Simulation summary

LaNiIn4 (space group Cmcm) | r2SCAN | electron-phonon resistivity at 300 K along the direction of highest conductivity 16.98 micro-ohm cm